compound & space group & functional & result \\
\hline
AgHg$_3$Cl$_8$ & P$\bar{1}$ & r2SCAN+rVV10 & magnetic moment 0.0 μB per atom \\
Sr4SiP4 & P42/nmc & r2SCAN+rVV10 shifted to the HSE06 gap & long-wavelength refractive index 2.77; optical permittivity ε$_{opt}$ 7.65; index of refraction at 589 nm 3.39; birefringence Δn at long wavelengths 0.062; refractive-index anisotropy at 589 nm 0.206; direct absorption edge (α = 1 μm⁻¹) 1.71 eV \\
Co$_5$GaS$_8$ & F$\bar{4}$3m & r²SCAN & normalized first moment of the occupied S 3p projected density of states about the VBM -4.51 eV \\
La$_4$PNTe$_2$ & P2/m & r2SCAN+rVV10 & real part of the dielectric function at 633 nm 6.0; imaginary part of the dielectric function at 633 nm 3.2 \\
CsBiSe$_2$ & R$\bar{3}$m & r2SCAN+rVV10 shifted to the HSE06 gap & ordinary refractive index at 589 nm 3.62; refractive index at 589 nm for light polarized along c 3.14 \\
Sc$_2$AsTe & R3m & r²SCAN & calculated energy gap including spin-orbit interaction 0.00 eV \\
Na2Cu(CO3)2·3H2O & P21/c & r2SCAN+rVV10 & hole eff. mass (b direction) 7.1 m_e \\
PbZrO$_3$ & Pnma & r²SCAN & number of 6s electrons per lead atom in filled states 1.9; normalized first moment of the occupied Pb 6s projected density of states about the VBM -5.74 eV; number of 6p electrons per lead atom in filled states 0.9; normalized first moment of the occupied Pb 6p projected density of states about the VBM -3.24 eV; number of 4d electrons per zirconium atom in filled states 1.8; normalized first moment of the occupied Zr 4d projected density of states about the VBM -3.47 eV \\
TiPt$_5$Zn$_4$ & P4/mmm & r²SCAN & N(E$_F$) with SOC 0.34 per eV per atom; E$_{coh}$ with spin-orbit coupling 4.31 eV/atom \\
FrTcO$_4$ & I4$_1$/amd & r²SCAN & ΔE$_f$ -1.8 eV/atom \\
Rb$_2$S$_2$O$_3$·H$_2$O & C2/m & r²SCAN & calculated bandgap energy 4.0 eV \\
alpha-CaAlF$_5$ & - & r²SCAN & m$_h$* (10° from a*) 5.6 m_e; hole eff. mass (b direction) 8.3 m_e; hole effective mass at 10° from the c axis 28 m_e \\
Cs$_2$Pb(OH)$_6$ & R$\bar{3}$ & HSE06 & calculated bandgap energy 3.9 eV \\
RbTlVI6 & P312 & r2SCAN+U+rVV10 & energy above the convex hull 74 meV/atom; mass density 4.72 g cm⁻³; formation energy E$_f$ calculated with spin–orbit coupling (SOC) -0.733 eV/atom \\
Sr$_3$SiH$_2$ & Cmcm & r2SCAN+rVV10 & m$_e$* along c 0.13 m_e; m$_e$* along a 0.62 m_e; electron mass parallel to the b-axis 0.66 m_e \\
Ra$_3$SeO$_6$ & R$\bar{3}$ & r²SCAN & energy offset between the first and second valence bands 0.00 eV \\